Calculated properties

We ran optB88-vdW on rev-vdW-DF2 geometries on an ordered monolayer of the phosphonic acid C12H24F3O3P (R-PO(OH)2 → RPO3H* + ½ H2, R = 12,12,12-trifluorododecyl) on bare Al(111) (4.15 molecules per nm², 2 per cell) (remark: this kind of calculation missed its lab check; such changes were mostly too negative; noisy by about 0.05 eV; a thicker slab binds a little more weakly) and found that its change in work function on coating is -0.24 eV.
We ran optB88-vdW on rev-vdW-DF2 geometries on an ordered monolayer of the alcohol C10H5F17O (R-OH → RO* + H*, R = 1H,1H,2H,2H-perfluorodecyl, H* on a surface anion) on bare tetragonal SrTiO3(001), SrO-ended (2.2 molecules per nm², 2 per cell) (remark: this kind of calculation missed its lab check; such changes were mostly too negative) and found that its change in work function on coating (the step in the vacuum level, with no band bending) is 1.47 eV.